Relaxed structures from a DFT study of Ni(iPr-amd)2 adsorbed on Ni/Si-terminated NiSi(111) precovered with 1.3 N(CH3)2 per nm²

They can include metastable forms and reference structures, such as a clean host or a free molecule. Learned potentials proposed many of the starting structures, and made any amorphous part.

A slab (C20H46N6Ni57Si64), relaxed in rev-vdW-DF2 with the first 68 atoms held:
193
Lattice="12.7812 0 0 -2.3901 12.0786 0 0 0 30" pbc="T T F"
Si 12.391 1.375 6
Si 5.402 4.395 6
Si 11.195 7.415 6
Si 4.207 10.434 6
Ni 7.761 0.351 6.214
Ni 0.773 3.371 6.214
Ni 6.566 6.391 6.214
Ni -0.422 9.41 6.214
Si 2.795 2.331 6.349
Si 8.588 5.351 6.349
Si 1.6 8.37 6.349
Si 7.393 11.39 6.349
Si 8.068 2.721 6.425
Si 1.08 5.741 6.425
Si 6.873 8.76 6.425
Si -0.115 11.78 6.425
Ni 10.09 1.681 6.56
Ni 3.102 4.701 6.56
Ni 8.895 7.721 6.56
Ni 1.907 10.74 6.56
Si 5.46 0.657 6.774
Si 11.253 3.677 6.774
Si 4.265 6.697 6.774
Si 10.058 9.716 6.774
Ni 4.741 2.824 7.511
Ni 10.534 5.844 7.511
Ni 3.546 8.863 7.511
Ni 9.339 11.883 7.511
Ni 1.213 1.257 7.78
Ni 7.007 4.277 7.78
Ni 0.018 7.296 7.78
Ni 5.811 10.316 7.78
Si 7.483 0.404 8.517
Si 0.494 3.424 8.517
Si 6.288 6.443 8.517
Si -0.701 9.463 8.517
Ni 8.646 2.4 8.731
Ni 1.658 5.42 8.731
Ni 7.451 8.439 8.731
Ni 0.463 11.459 8.731
Si 10.668 1.36 8.866
Si 3.16 1.75 8.942
Si 3.68 4.379 8.866
Si 8.953 4.77 8.942
Si 9.473 7.399 8.866
Si 1.965 7.789 8.942
Si 2.485 10.419 8.866
Si 7.758 10.809 8.942
Ni 5.182 0.71 9.077
Ni 10.975 3.73 9.077
Ni 3.987 6.749 9.077
Ni 9.78 9.769 9.077
Si 6.345 2.706 9.291
Si -0.643 5.725 9.291
Si 5.15 8.745 9.291
Si -1.838 11.765 9.291
Ni -0.167 1.853 10.028
Ni 5.627 4.873 10.028
Ni -1.362 7.892 10.028
Ni 4.432 10.912 10.028
Ni 9.087 0.286 10.296
Ni 2.099 3.305 10.296
Ni 7.892 6.325 10.296
Ni 0.903 9.345 10.296
Si 8.368 2.453 11.033
Si 1.38 5.472 11.033
Si 7.173 8.492 11.033
Si 0.185 11.512 11.033
Ni 9.529 4.436 11.224
Ni 2.526 7.465 11.225
Ni 3.723 1.447 11.263
Ni 8.318 10.502 11.262
Si 5.746 0.369 11.429
Si 11.562 3.39 11.428
Si 4.545 6.409 11.411
Si 10.326 9.412 11.421
Si 11.026 0.785 11.461
Si 4.037 3.808 11.458
Si 9.82 6.807 11.494
Si 2.831 9.838 11.48
Ni 6.058 2.742 11.581
Ni -0.934 5.753 11.566
Ni 4.852 8.783 11.569
Ni -2.135 11.791 11.562
Si 1.428 1.722 11.778
Si 7.237 4.744 11.79
Si 0.242 7.761 11.793
Si 6.034 10.774 11.763
Ni 6.49 6.924 12.528
Ni -0.507 9.95 12.531
Ni 7.687 0.884 12.583
Ni 0.708 3.925 12.664
Ni 9.923 2.317 12.838
Ni 2.957 5.363 12.838
Ni 8.727 8.374 12.865
Ni 1.748 11.402 12.852
Si 3.385 1.385 13.648
Si 9.207 4.388 13.605
Si 2.206 7.4 13.628
Ni 11.482 0.433 13.679
Ni 4.512 3.467 13.668
Ni 10.301 6.499 13.718
Ni 3.314 9.509 13.702
Si 7.965 10.436 13.657
Si -0.514 5.437 13.909
Si 5.25 8.372 13.925
Ni 5.63 10.659 13.934
Si -1.751 11.404 13.912
Ni 1.047 1.599 13.958
Si 6.451 2.35 13.952
Si 11.864 2.779 13.955
Ni 6.847 4.628 13.983
Si 4.906 5.85 14.006
Ni -0.153 7.693 13.991
Si 10.68 8.886 14.018
Si 3.694 11.891 14.019
Si 1.098 9.587 14.209
Si 9.259 0.589 14.321
Si 2.326 3.62 14.335
Si 8.067 6.556 14.252
N 9.042 0.914 16.018
H 9.793 2.885 15.965
N 2.206 3.847 16.058
H 0.109 4.081 16.204
H 4.259 3.427 16.329
H 5.997 11.027 16.433
H 0.759 11.654 16.399
H 9.436 7.887 16.642
C 9.369 2.165 16.678
H 3.841 8.328 16.733
C 1.014 4.175 16.821
H 2.467 7.189 16.791
H 9.246 10.034 16.778
H 10.436 11.351 16.812
C 3.395 3.802 16.896
H 10.9 5.905 16.87
H 2.17 8.932 16.913
C 6.135 11.995 16.942
H 8.467 2.625 17.128
H 9.171 5.499 17.058
H 1.051 5.208 17.22
C 2.865 8.131 17.204
H 3.656 4.811 17.278
H 7.543 0.219 17.356
C 10.006 10.529 17.4
C 1.12 11.656 17.441
H 10.111 2.002 17.486
C 10.017 6.036 17.515
H 2.006 11.009 17.493
H 3.819 0.605 17.692
H 0.908 3.482 17.678
C 9.68 7.516 17.661
H 3.225 3.138 17.766
C -1.726 9.549 17.84
H 6.834 11.85 17.789
H 7.583 7.183 18.108
N 10.85 8.264 18.115
N -0.433 9.826 18.061
H -0.844 11.863 18.245
H 9.491 10.961 18.275
C 0.016 11.181 18.387
H 10.227 5.586 18.492
C 8.438 7.732 18.536
H 8.165 8.796 18.591
C 2.993 8.057 18.724
Ni -0.17 8.082 18.841
H 4.721 9.363 18.876
H 3.624 7.178 18.958
H 3.167 10.21 19.055
H 11.475 4.214 19.302
N 1.681 7.84 19.336
C 3.706 9.285 19.297
H 8.604 7.372 19.562
H 2.764 5.051 19.829
N 0.071 6.522 19.949
C 0.423 11.267 19.863
C 1.389 6.701 19.971
H 3.165 0.202 20.11
H 0.232 3.756 20.06
H 1.224 10.55 20.087
C -0.758 4.194 20.254
H 10.133 6.275 20.421
H 3.787 9.214 20.392
H -0.432 11.027 20.512
C 2.397 5.767 20.582
C -0.624 5.604 20.846
H 11.485 3.532 20.95
H 3.261 6.317 20.976
C 10.813 6.184 21.276
H 1.951 5.186 21.398
H 10.946 7.186 21.708
H -0.013 5.516 21.766
H 10.338 5.535 22.026

A slab (C20H46N6Ni57Si64), relaxed in rev-vdW-DF2 with the first 68 atoms held:
193
Lattice="12.7812 0 0 -2.3901 12.0786 0 0 0 30" pbc="T T F"
Si 12.391 1.375 6
Si 5.402 4.395 6
Si 11.195 7.415 6
Si 4.207 10.434 6
Ni 7.761 0.351 6.214
Ni 0.773 3.371 6.214
Ni 6.566 6.391 6.214
Ni -0.422 9.41 6.214
Si 2.795 2.331 6.349
Si 8.588 5.351 6.349
Si 1.6 8.37 6.349
Si 7.393 11.39 6.349
Si 8.068 2.721 6.425
Si 1.08 5.741 6.425
Si 6.873 8.76 6.425
Si -0.115 11.78 6.425
Ni 10.09 1.681 6.56
Ni 3.102 4.701 6.56
Ni 8.895 7.721 6.56
Ni 1.907 10.74 6.56
Si 5.46 0.657 6.774
Si 11.253 3.677 6.774
Si 4.265 6.697 6.774
Si 10.058 9.716 6.774
Ni 4.741 2.824 7.511
Ni 10.534 5.844 7.511
Ni 3.546 8.863 7.511
Ni 9.339 11.883 7.511
Ni 1.213 1.257 7.78
Ni 7.007 4.277 7.78
Ni 0.018 7.296 7.78
Ni 5.811 10.316 7.78
Si 7.483 0.404 8.517
Si 0.494 3.424 8.517
Si 6.288 6.443 8.517
Si -0.701 9.463 8.517
Ni 8.646 2.4 8.731
Ni 1.658 5.42 8.731
Ni 7.451 8.439 8.731
Ni 0.463 11.459 8.731
Si 10.668 1.36 8.866
Si 3.16 1.75 8.942
Si 3.68 4.379 8.866
Si 8.953 4.77 8.942
Si 9.473 7.399 8.866
Si 1.965 7.789 8.942
Si 2.485 10.419 8.866
Si 7.758 10.809 8.942
Ni 5.182 0.71 9.077
Ni 10.975 3.73 9.077
Ni 3.987 6.749 9.077
Ni 9.78 9.769 9.077
Si 6.345 2.706 9.291
Si -0.643 5.725 9.291
Si 5.15 8.745 9.291
Si -1.838 11.765 9.291
Ni -0.167 1.853 10.028
Ni 5.627 4.873 10.028
Ni -1.362 7.892 10.028
Ni 4.432 10.912 10.028
Ni 9.087 0.286 10.296
Ni 2.099 3.305 10.296
Ni 7.892 6.325 10.296
Ni 0.903 9.345 10.296
Si 8.368 2.453 11.033
Si 1.38 5.472 11.033
Si 7.173 8.492 11.033
Si 0.185 11.512 11.033
Ni 9.525 4.453 11.232
Ni 2.539 7.475 11.218
Ni 3.74 1.433 11.278
Ni 8.295 10.507 11.283
Si 11.559 3.402 11.409
Si 4.543 6.395 11.4
Si 10.316 9.431 11.42
Si 2.826 9.867 11.44
Si 5.763 0.359 11.478
Si 11.023 0.792 11.452
Si 4.051 3.786 11.454
Si 9.814 6.838 11.458
Ni 4.841 8.771 11.531
Ni -2.142 11.791 11.54
Ni 6.066 2.711 11.585
Ni -0.928 5.765 11.571
Si 1.448 1.706 11.761
Si 7.231 4.746 11.767
Si 0.246 7.763 11.754
Si 6 10.798 11.85
Ni 6.486 6.941 12.518
Ni 0.735 3.904 12.561
Ni 7.69 0.934 12.662
Ni -0.582 9.924 12.677
Ni 9.964 2.348 12.825
Ni 2.958 5.318 12.82
Ni 8.756 8.399 12.907
Ni 1.74 11.371 12.892
Si 9.146 4.341 13.616
Ni 10.287 6.433 13.634
Si 2.175 7.31 13.591
Ni 3.296 9.385 13.607
Ni 11.542 0.452 13.664
Si 3.41 1.385 13.669
Ni 4.524 3.461 13.685
Si 7.972 10.471 13.674
Si 5.3 8.429 13.847
Si -1.612 11.564 13.823
Ni 1.091 1.701 13.946
Si 6.514 2.455 13.93
Si 11.916 2.84 13.942
Ni 6.823 4.705 13.947
Ni -0.163 7.545 13.907
Si -0.583 5.31 13.958
Si 4.884 5.87 13.963
Ni 5.613 10.723 14.07
Si 8.097 6.553 14.171
Si 10.645 8.728 14.22
Si 1.096 9.445 14.205
Si 9.358 0.68 14.33
Si 2.308 3.668 14.339
Si 3.388 11.539 14.428
Ni 7.21 0.857 15.369
N 2.066 4.096 16.019
H 3.119 5.927 15.994
H 7.149 8.661 15.999
N 10.517 8.9 15.99
N 9.322 1.032 16.125
H 0.618 11.736 16.112
H 5.227 3.516 16.248
H -1.416 10.814 16.235
H 12.031 0.538 16.318
H 10.873 3.166 16.304
H 9.633 6.994 16.276
N 3.365 11.585 16.294
H 1.086 2.284 16.459
H 4.858 1.335 16.552
C 8.95 2.302 16.646
C 2.401 5.374 16.619
H 7.56 11.213 16.626
N 7.672 2.472 16.749
H 7.54 4.571 16.696
H 1.502 6.012 16.75
C -1.426 9.825 16.717
C 10.307 7.695 16.789
H -0.376 9.466 16.784
H 1.822 9.515 16.753
C 1.304 3.257 16.926
H 9.655 4.328 16.902
N 5.042 10.064 16.867
C 3.791 10.358 16.896
C 10.021 3.295 16.99
H 11.259 7.157 16.988
H 4.912 7.954 16.981
C 10.031 0.131 17.091
C 4.82 0.373 17.087
C 6.966 8.546 17.078
C 0.96 12.033 17.113
H 0.336 3.727 17.197
C 5.613 3.807 17.234
C 11.513 0.454 17.285
C 7.135 3.74 17.309
H 2.746 0.82 17.427
H 5.297 4.848 17.407
H 7.263 7.527 17.371
H 3.032 8.407 17.427
C 5.501 8.782 17.43
C 2.698 9.453 17.415
H 2.862 5.221 17.614
H 7.621 9.257 17.608
H -1.804 9.952 17.748
H 9.853 7.971 17.758
H 0.762 11.217 17.82
H 11.667 1.383 17.851
H 1.868 3.084 17.865
H 9.589 11.717 17.857
H 10.398 3.147 18.015
H 5.147 3.178 18.006
H 5.867 11.901 18.308
C 9.311 0.095 18.436
H 2.376 9.722 18.432
C 5.36 0.585 18.5
H 6.375 1.003 18.474
C 7.549 3.931 18.776
H 8.629 4.04 18.923
H 9.376 1.065 18.955
C 5.345 8.732 18.958
H 4.706 1.278 19.051
H 7.4 11.424 19.085
H 2.995 11.721 19.069
H 7.066 4.841 19.165
H 5.745 7.78 19.339
H 4.303 8.817 19.288
H 7.199 3.081 19.381
H 5.918 9.55 19.42

A slab (C4H12N2Ni56Si64), relaxed in rev-vdW-DF2 with the first 68 atoms held:
138
Lattice="12.7812 0 0 -2.3901 12.0786 0 0 0 30" pbc="T T F"
Si 12.391 1.375 6
Si 5.402 4.395 6
Si 11.195 7.415 6
Si 4.207 10.434 6
Ni 7.761 0.351 6.214
Ni 0.773 3.371 6.214
Ni 6.566 6.391 6.214
Ni -0.422 9.41 6.214
Si 2.795 2.331 6.349
Si 8.588 5.351 6.349
Si 1.6 8.37 6.349
Si 7.393 11.39 6.349
Si 8.068 2.721 6.425
Si 1.08 5.741 6.425
Si 6.873 8.76 6.425
Si -0.115 11.78 6.425
Ni 10.09 1.681 6.56
Ni 3.102 4.701 6.56
Ni 8.895 7.721 6.56
Ni 1.907 10.74 6.56
Si 5.46 0.657 6.774
Si 11.253 3.677 6.774
Si 4.265 6.697 6.774
Si 10.058 9.716 6.774
Ni 4.741 2.824 7.511
Ni 10.534 5.844 7.511
Ni 3.546 8.863 7.511
Ni 9.339 11.883 7.511
Ni 1.213 1.257 7.78
Ni 7.007 4.277 7.78
Ni 0.018 7.296 7.78
Ni 5.811 10.316 7.78
Si 7.483 0.404 8.517
Si 0.494 3.424 8.517
Si 6.288 6.443 8.517
Si -0.701 9.463 8.517
Ni 8.646 2.4 8.731
Ni 1.658 5.42 8.731
Ni 7.451 8.439 8.731
Ni 0.463 11.459 8.731
Si 10.668 1.36 8.866
Si 3.16 1.75 8.942
Si 3.68 4.379 8.866
Si 8.953 4.77 8.942
Si 9.473 7.399 8.866
Si 1.965 7.789 8.942
Si 2.485 10.419 8.866
Si 7.758 10.809 8.942
Ni 5.182 0.71 9.077
Ni 10.975 3.73 9.077
Ni 3.987 6.749 9.077
Ni 9.78 9.769 9.077
Si 6.345 2.706 9.291
Si -0.643 5.725 9.291
Si 5.15 8.745 9.291
Si -1.838 11.765 9.291
Ni -0.167 1.853 10.028
Ni 5.627 4.873 10.028
Ni -1.362 7.892 10.028
Ni 4.432 10.912 10.028
Ni 9.087 0.286 10.296
Ni 2.099 3.305 10.296
Ni 7.892 6.325 10.296
Ni 0.903 9.345 10.296
Si 8.368 2.453 11.033
Si 1.38 5.472 11.033
Si 7.173 8.492 11.033
Si 0.185 11.512 11.033
Ni 9.526 4.446 11.231
Ni 2.538 7.463 11.2
Ni 8.328 10.476 11.208
Ni 3.712 1.446 11.261
Si 5.726 0.364 11.421
Si 11.545 3.382 11.421
Si 4.561 6.418 11.405
Si 10.336 9.416 11.427
Si 11.019 0.764 11.496
Si 4.035 3.807 11.471
Si 9.822 6.82 11.471
Si 2.829 9.839 11.501
Ni -2.146 11.776 11.533
Ni 6.051 2.739 11.573
Ni -0.93 5.762 11.578
Ni 4.859 8.792 11.574
Si 1.42 1.717 11.774
Si 7.233 4.742 11.788
Si 0.252 7.769 11.774
Si 6.044 10.785 11.789
Ni 7.681 0.887 12.535
Ni 6.501 6.937 12.536
Ni 0.692 3.942 12.595
Ni -0.579 9.961 12.697
Ni 2.965 5.375 12.832
Ni 9.93 2.312 12.852
Ni 8.767 8.376 12.874
Ni 1.735 11.413 12.871
Si 9.202 4.358 13.626
Si 2.222 7.414 13.58
Si 8.023 10.437 13.597
Ni 11.534 0.466 13.737
Si 3.37 1.429 13.651
Ni 4.516 3.499 13.693
Ni 10.298 6.469 13.684
Ni 3.336 9.527 13.724
Si -1.571 11.652 13.81
Si 6.428 2.334 13.94
Ni -0.141 7.648 13.945
Si 5.28 8.395 13.949
Ni 1.054 1.776 13.961
Si 11.85 2.875 14.009
Ni 6.852 4.612 13.981
Si -0.545 5.391 13.971
Si 4.925 5.864 13.998
Ni 5.652 10.677 13.974
Si 3.709 11.902 14.016
Si 9.29 0.5 14.246
Si 8.092 6.526 14.213
Si 10.631 8.753 14.211
Si 1.135 9.546 14.226
Si 2.301 3.73 14.333
N 10.366 9.257 15.87
N 2.1 4.074 16.022
H 2.813 6.059 15.962
H 8.381 8.528 15.982
H -0.45 9.954 16.227
H 1.503 2.091 16.441
C 9.065 9.203 16.515
H 8.592 10.207 16.555
C 2.403 5.334 16.677
C -1.45 9.972 16.687
H -1.75 11.029 16.831
C 1.632 3.058 16.954
H 1.493 5.776 17.125
H 0.656 3.337 17.394
H 3.148 5.185 17.481
H 9.174 8.836 17.551
H -1.37 9.5 17.683
H 2.358 2.923 17.777
